First-principles data

Task: estimate the HSE06 hybrid DFT result for the H_i–H_i pair in bixbyite In2O3 (Ia-3).
Answer: net spin moment at charge +2 0 μB

Task: estimate the HSE06 hybrid DFT result for the (0 0 1) monoclinic CaP4 surface (P2_1/c) (top layer a half layer of Ca, then P, from the bulk band edges).
Answer: E_vac − E_CBM 2.74 eV

Q: What does r2SCAN with HSE06 band edges give for the point defect Sn_In in tetragonal Ba3In2O6 (I4/mmm) (optimal growth conditions for forming the defect)?
A: The defect formation energy at the valence band maximum (q = +1) is -1.52 eV and the defect formation energy at the valence band maximum (q = 0) is 0.57 eV.

Task: estimate the r2SCAN meta-GGA result for the (10-14) rhombohedral CaZn(CO3)2 surface (R-3) (top layer O, then O and C).
Answer: occupied surface-state level above the bulk VBM 0.30 eV and mean in-plane tensile surface stress 1.4 N/m

Task: estimate the r2SCAN+U result for the (101) surface of In2TiO3 (Pnma) (ending in In over In and O).
Answer: γ_surf 0.19 J/m²

Task: estimate the HSE06 hybrid DFT result for In on Ga's site next to interstitial Li in beta-Ga2O3 (C2/m).
Answer: complex binding energy (energy released on pairing) for Fermi level at the host's own trapped hole's level 0.10 eV, complex binding energy (energy released on pairing) for EF at midgap 0.10 eV, complex binding energy (energy released on pairing) for EF at the CBM 0.10 eV and complex binding energy (energy released on pairing) for neutral defects 0.10 eV

Q: What does r2SCAN meta-GGA give for the (0 1 0) triclinic RbSb2(PO4)(SO4)2 surface (P-1) (top layer a half layer of O, then a half layer of O and OS)?
A: The outward relaxation of surface O atoms relative to the slab center is -0.14 Å.

Task: estimate the r2SCAN+rVV10 result for the (100) surface of RbLiBr2 (Cmcm) (ending in RbLiBr2 over RbLiBr2).
Answer: occupied surface-state level above the bulk VBM 0.39 eV and mean in-plane tensile surface stress 0.0 N/m

Task: estimate the r2SCAN with HSE06 band edges result for the point defect F_O in orthorhombic Li5AlO4 (Pbca) (Wyckoff site 8c, atomic coordinates 0.23, 0.24, 0.75).
Answer: unpaired-electron count n_unp at a net charge of +1 0.00, unpaired-electron count n_unp at a net charge of 0 1 and unpaired-electron count n_unp at a net charge of -1 0.00

Q: What does HSE06 hybrid DFT give for the (0001) rhombohedral Ba2CdB6O12 surface (R-3) (top layer Ba, then 3 O, from the bulk band edges)?
A: The E_vac − E_CBM is 0.10 eV.

Q: What does r2SCAN+rVV10 with HSE06 band edges give for the point defect V_Ge in monoclinic GeP (site multiplicity 4, Wyckoff letter i, coordinates 0.25, 0, 0.71) (remark: further charges may be stable)?
A: The full width at half maximum of the emission band at room temperature for hole capture at charge -2 is 0.26 eV.

Q: What does r2SCAN meta-GGA give for the (10-11) hexagonal Mn2AlC surface (P6_3/mmc) (top layer Mn, then C and, on the other side, top layer Al, then Mn and C)?
A: The mean specific surface energy is 1.82 J/m² and the average tensile surface stress (τ11 + τ22)/2 is 1.2 N/m.

Task: estimate the r2SCAN meta-GGA result for the (10-11) surface of Ca2Pd3Al (R-3m) (ending in Pd over Ca and, on the other side, ending in Ca over Pd2Al).
Answer: mean specific surface energy 1.09 J/m² and average tensile surface stress (τ11 + τ22)/2 1.8 N/m

Task: estimate the HSE06 hybrid DFT result for S_i diffusion in wurtzite ZnO (P6_3mc) (q=0).
Answer: 3D migration energy barrier Em 0.82 eV

Q: What does r2SCAN with HSE06 band edges give for the point defect V_F in cuspidine (Ca4Si2O7F2) (4e (0.43, 0.51, 0.6)) (remark: further charges may be stable)?
A: The ZPL energy for hole capture by the 0 charge state is 4.63 eV, the relaxation energy for hole capture in charge state 0 is 1.43 eV, the mean phonon energy ħω for hole capture at q = 0 is 47 meV, the Huang–Rhys factor S (lower bound, hole capture, q = 0) is 30.7, the classical barrier ΔEb for non-radiative hole capture in the 0 charge state is 1.78 eV and the luminescence peak if a centre of charge 0 captures a hole radiatively is 3.20 eV.

Task: estimate the HSE06 hybrid DFT result for the point defect N_O in rhombohedral Bi2ZnZrO6 (R3) (Wyck. 9b, frac. coords. 0.1 0.73 0.28).
Answer: (+/0) defect level above the top of the valence band 1.02 eV, (+/0) defect level below the bottom of the conduction band 3.24 eV, (0/-) defect level above the top of the valence band 1.34 eV and (0/-) defect level below the bottom of the conduction band 2.92 eV

Task: estimate the r2SCAN meta-GGA result for the (1 1 1) surface plane of sperrylite (PtAs2) (top layer 3 As, then As, from the bulk band edges).
Answer: ionization potential (IP) 5.21 eV

Task: estimate the r2SCAN meta-GGA result for the (0 0 1) tetragonal HfTiCu2Si4 surface (P4mm) (top layer Si, then Hf).
Answer: WF 4.25 eV

Task: estimate the r2SCAN+rVV10 result for the (0 2 1) orthorhombic SnS surface (Cmcm) (top layer S, then Sn).
Answer: γ_surf 0.23 J/m²

Q: What does r2SCAN+U give for the (1 0 0) perovskite CaMnO3 surface (Pnma) (top layer 2 O, then Ca)?
A: The calculated band gap energy at the crystal face is 1.15 eV.

Task: estimate the r2SCAN+rVV10 result for triclinic HfS2Br2 (P-1).
Answer: convex hull distance ΔE_hull 18 meV/atom, cohesive energy 4.48 eV per atom, mass per unit volume 5.16 g/cm3 and formation energy with SOC -1.319 eV per atom

Task: estimate the r2SCAN meta-GGA result for a dilute Sb solute in ZrCuSiP (P4/nmm) (remark: it replaces Si).
Answer: dissolution energy at saturation 1.02 eV and solute relaxation volume 9.6 Å³ per solute atom

Task: estimate the r2SCAN+U+rVV10 result for the (11-20) hexagonal CsNiI3 surface (P6_3/mmc) (top layer a half layer of CsNiI, then I).
Answer: energy of the lowest unoccupied surface state below the CBM 0.73 eV and mean in-plane tensile surface stress 0.1 N/m

Task: estimate the r2SCAN meta-GGA result for a randomly mixed alloy of VAl2.25Pt0.75 (I4/mmm).
Answer: mixing energy per atom (ΔE_mix) -79.6 meV/atom, Ω (regular solution model) -0.566 eV per shared site, mass per unit volume 7.29 g/cm3 and excess volume over the linear Vegard interpolation between end members 1.2 %